Calculated properties

| Formula | Method | Remark | ΔE_sub of Ni relative to the most stable Ni state there [eV] | Energy difference between the substitutional Ni–vacancy pair on Rh sites and the most stable state of Ni there [eV] | ΔE of the Ni interstitial or interstitialcy vs. the most stable Ni configuration there [eV] |
|---|---|---|---|---|---|
| Ni diffusion along the Σ11 (113)[1-10] symmetric tilt grain boundary in fcc Rh | RPBE | the same calculation in r2SCAN missed its lab check | 0.00 | 1.42 | 2.21 |